Simulation summary

Compound, Case, Method, Remark, Binding energy per interface between layers [meV/Å²]
a 5-layer stack of WSe2 in AbA BcB AbA BaB AcA stacking, "sites lettered from the bottom, anions in capitals", rev-vdW-DF2, not checked against measurements; sensitive to the choice of valence shells, 22.63
a 4-layer stack of WS2 in AbA BcB CbC BcB stacking, "sites lettered from the bottom, anions in capitals", rev-vdW-DF2, not checked against measurements; this method probably binds layers somewhat too strongly, 22.73
3-layer stack of α-In2Se3 (fourfold side down) in AbBcA CaAbC BcCaB stacking, "bottom-up stacking notation, uppercase anions", rev-vdW-DF2, "not checked against measurements; rough, as the gap is nearly or fully closed; sensitive to the choice of valence shells", 17.12
"3L GaS (stacking sequence AbbA CaaC AccA, from the bottom)", "bottom-up stacking notation, uppercase anions", optB86b-vdW, not checked against measurements; this method probably binds layers somewhat too strongly, 19.17